First-principles data

With RPBE on rescaled rev-vdW-DF2 geometries, we obtain for a single B impurity on a lattice site in the uppermost plane of the stepped (211) surface of Rh (B moves off-site on relaxation) (remark: the same calculation in rev-vdW-DF2 missed its lab check on pure metals) an E_subst for B replacing Rh, with μ(B) = E(BH3, gas) − (3/2)E(H2, gas) and μ(Rh) = E(solid Rh) per atom of -1.43 eV and a solute segregation energy (zero at the corresponding site 4.5 Å deep, negative where this site is more stable) of -1.66 eV.

Calculations on one Cl atom filling a single Si vacancy 4.4 Å beneath the Co/Si-terminated (100) facet of CoSi with rev-vdW-DF2 (remark: this method missed its lab check on pure metals; the clean slab may be magnetic; run without spin, though it may be magnetic) yield a substitution energy of Cl for Si (Cl referenced to gas-phase HCl minus ½ H2, Si to solid Si) of 4.76 eV.